* intermetallic PtNi3Cu2Al4 (P3m1): PBEsol average DOS within approximately ±0.2 eV of the Fermi level 0.516 states/eV per atom
* intermetallic IrZn (P63/mmc): LDA (VWN) (remark: doubtful) average DOS within approximately ±0.2 eV of the Fermi level 0.660 states/eV per atom, average electron speed at the Fermi level 5.738 10⁵ m/s
* WMo3 (Cmmm), -1.5% uniaxial strain along [010]: r2SCAN average DOS within approximately ±0.2 eV of the Fermi level 0.547 states/eV per atom, average electron speed at the Fermi level 7.578 10⁵ m/s, uniaxial tensile stress (negative in compression) -4.706 GPa
* TaNbAsP (Imm2), at 7.5 GPa: PBE average DOS within approximately ±0.2 eV of the Fermi level 0.161 states/eV per atom
* hafnium molybdenum carbide (Hf2Mo2C3) (R3m): PW91 average DOS within approximately ±0.2 eV of the Fermi level 0.559 states/eV per atom
* ScAlTe2H2 (Pmm2), at 4 GPa: r2SCAN average DOS within approximately ±0.2 eV of the Fermi level 0.179 states/eV per atom
* hcp In: LDA (VWN) average DOS within approximately ±0.2 eV of the Fermi level 0.463 states/eV per atom, average electron speed at the Fermi level 13.07 10⁵ m/s
* intermetallic Cu6Ir3Pt (P-6m2), at 8 gigapascals: LDA average DOS within approximately ±0.2 eV of the Fermi level 0.855 states/eV per atom